Calculated properties

Crystal & Space group & Case & Functional & Remark & Result \\
\hline
tetragonal hafnium tin oxide (Hf$_3$SnO$_8$) & P-4m2 & - & DFT (r2SCAN) & - & lattice parameter along the a axis 3.562 Å; c-axis length 10.50 Å; mass per unit volume 9.752 g/cc; average nearest-neighbor distance ⟨d$_{NN}$⟩ 2.040 Å; min. Hf–1NN distance 2.036 Å; d$_{max}$ from Hf to its first coordination shell 2.040 Å \\
cubic lithium aluminum iron selenide (LiAlFe$_4$Se$_8$) & F-43m & - & DFT (PBEsol) & - & mass per unit volume 5.790 g/cc; average nearest-neighbor distance ⟨d$_{NN}$⟩ 2.371 Å; lattice parameter along the a axis 10.07 Å; mean bond length between the Fe site and its 6 nearest neighbours 2.393 Å \\
D022 TaAl3 & I4/mmm & +2% uniaxial strain along [001] & vdW-DF-C09 & without LO-TO splitting & ω$_{max}$(Γ) 365 1/cm \\
cubic LiAuGa$_2$ intermetallic & Fm-3m & in the unit cell of LiIrGa$_2$ & DFT (PBEsol) & - & bulk modulus B$_0$ 160 GPa \\
hexagonal Ge$_3$Si$_3$N$_8$ & P-6 & (0001) plane strained biaxially by -2.25% & AM05 & - & CBM effective mass 0.40 mₑ \\
tetragonal HfGeSi$_4$N$_8$ & I-4 & - & DFT (PBEsol) & - & atomic volume 10.7 Å³/atom \\
PbZr3O4H6 & Fm-3m & at 12 GPa & HSE06@PBE & - & computed min. direct gap 2.788 eV \\
triclinic Na$_6$AsPS$_4$Se$_4$ & P1 & (001) plane strained biaxially by -1% & DFT (PBEsol) & - & atomic volume 22.3 Å³/atom \\
orthorhombic holmium nickel tin antimonide (HoNiSn$_3$Sb) & Cmmm & - & DFT (PBE) & - & ΔE$_f$ -0.34 eV per atom \\
monoclinic tungsten arsenide (WAs$_2$) & C2/m & [100] axis strained by +3%, remaining dimensions unchanged & DFT (PBE) & - & average nearest-neighbor distance ⟨d$_{NN}$⟩ 2.608 Å; min. As–1NN distance 2.547 Å; d$_{max}$ from As to its first coordination shell 3.029 Å \\
hexagonal lanthanum iron silicide (LaFe$_3$Si$_2$) & P6/mmm & AFM, alternating (0001) planes & DFT (PBE) & - & electronic DOS in a window of about ±0.4 eV centered on the Fermi energy 0.930 states/eV per atom; highest spin moment of any atom 1.583 Bohr magnetons; energy relative to the ferromagnetically initialized state -20.36 meV per Fe atom \\
rhombohedral Al$_2$PSb & R3m & external pressure of 2 GPa & PET-OMat-S (machine-learned potential) & - & shear modulus (VRH average) 31.71 GPa; modulus of elasticity (Hill average) 82.42 GPa; single-crystal elastic constant C11 113.5 GPa; single-crystal elastic constant C12 43.83 GPa; single-crystal elastic constant C13 43.44 GPa; single-crystal elastic constant C33 129.6 GPa \\